Formula, Symmetry, Case, Method, Remark, Result
Mo, Im-3m, "ordered alloy with Be substituting for 1 of 16 Mo atoms, neutral Mo15Be cell of symmetry Pm-3m, in tension along [100], other stresses relaxed", DFT (r2SCAN), -, bond length d of the most stretched Mo–Mo pair at a tensile strain of 12.5% 3.528 Å; bond length d of the most stretched Mo–Mo pair at a tensile strain of 13.8% 3.568 Å; bond length d of the most stretched Mo–Mo pair at a tensile strain of 15% 3.572 Å
bare β-Si3N4(0001), -, "surface N atom (bonded to 2 Si, and to Mg of the adsorbate; 0.3 Å below the adsorbate-free surface's top heavy atom; one of 2 alike) beside reacted MgCp2 (split into C5H5Mg (on N and Si) and C5H5 (on Si)), coverage 0.67 per nm²", PBEsol ΔSCF on r2SCAN+rVV10 geometries, "its lab check passed, but had no case like this; the surface is metastable, as it has a lower form; other products may be lower", "N 1s core-level binding energy (CLBE, from the surface's pre-adsorption vacuum level, aligned to one measured peak) 401.75 eV; XPS chemical shift of N 1s from the substrate component -1.06 eV"
"vacancy on the C site near the interface of SiO2 on the polar faces of 4H-polytype SiC, model 3", -, "1.2 Å into the 4H-SiC from interface 1, the Si face, (0001), of 4H-SiC against SiO2, at a site bonded to 4 Si", hybrid DFT (HSE06), one site in one model; shallow levels aren't counted; the defect moves or rebonds away from this site, "stable charge state in the p-type limit (EF at the top of the 4H-SiC valence band) 2 e; q(EF = EC), 4H-SiC -2 e"
HfSiO4, I41/amd, Pt on Si's site, DD-RSH-CAM, -, distance between Pt and its nearest neighbor O in the -4 charge state 1.95 Å; Pt dopant offset from the lattice site at q = -4 0.89 Å
CH3OH* → CH3O* + H* step on the (0001) facet of Ru precovered with 1.3 DMBD per nm², -, "1.59 nm² cell, dmbd: 2,3-dimethylbutadiene", optB88-vdW//rev-vdW-DF2, not checked against measurements, reaction energy for separately adsorbed reactants and products -0.50 eV
antipolar Pbca-ZrO2 with 12.5% of the host cations replaced by lanthanum and 3.12% of the oxygen sites left vacant to compensate, -, "clamped to the polar phase's (001) plane at 0% biaxial strain, in its own lowest orientation, one quasi-random Zr28La4O62 cell", DFT (r2SCAN), not checked against measurements, calculated band-gap energy (counting any defect levels) 4.04 eV
sapphire (Al2O3), -, "Ge(Al)-La(Al) complex, in its lowest form at each charge", hybrid DFT (HSE06), the supercell may bias an open shell's anisotropy; not checked against measurements, "CTL (+2/+1) referenced to the valence band edge, cell volume changed hydrostatically by -1.5% 0.473 eV; CTL (+2/+1) referenced to the valence band edge, cell volume changed hydrostatically by +1.5% 0.522 eV; CTL (+2/+1) referenced to the valence band edge, -2% in-plane biaxial strain on (001) 0.514 eV; CTL (+2/+1) referenced to the valence band edge, +2% in-plane biaxial strain on (001) 0.290 eV; Fermi level above EV at which the stable charge state changes between +2 and +1, for the lowest-energy defect orientation at -1% strain under uniaxial stress along [100] 0.520 eV; Fermi level above EV at which the stable charge state changes between +2 and +1, for the lowest-energy defect orientation at +1% strain under uniaxial stress along [100] 0.490 eV"
ZnO, -, "Mn(Zn) center, charge +1, 4 unpaired electrons", DFT (PBEsol), "from a small supercell, whose images affect the defect strongly; sensitive to a small gap between the defect's levels", on-site IFC of Mn (softest axis) 8.9 eV/Å²; intermediate principal value of the onsite force-constant tensor Φii of the manganese atom 13.9 eV/Å²; Mn self-force constant along the stiffest principal axis 17.3 eV/Å²
hexagonal La2O3, P-3m1, "F on O's site next to Ge on La's site, charge +1, spin 1/2, on the O site with 6 La at a mean 2.73 Å, about Cs symmetry", hybrid DFT (HSE06), this charge is never the stable one, total fluorine spin population 0.02 electrons; total germanium spin population 0.43 electrons; total lanthanum spin population 0.06 electrons; total oxygen spin population 0.50 electrons
gas-phase conversion of MoO2(CH3O)Cl to MoO2(CH3O)2 via protonolysis by CH3OH with release of HCl, -, -, PBE0-D3(BJ)//ωB97X-D3(BJ), the same calculation in ωB97M-V missed its lab check on transition metals' reaction enthalpies, molar reaction enthalpy ΔrH at T = 298 K 18.7 kJ/mol
amorphous Ga-Zn oxide (Ga:Zn = 1:5), -, "Ga atom (bonded to 4 O at 1.81 to 1.90 Å), defect-free, quenched sample 7", r2SCAN with semicore states, such values missed their lab check; a learned potential made the glass, nuclear quadrupole coupling constant C_Q of ⁷¹Ga -10.4 MHz
monoclinic ZrO2, P2_1/c, "Ga(Zr)-Ta(Zr) complex, charge -1, spin 1/2, about C1 symmetry", r2SCAN on HSE06 geometries, -, total gallium spin population 0.00 electrons; total oxygen spin population 0.25 electrons; total tantalum spin population 0.55 electrons; total zirconium spin population 0.19 electrons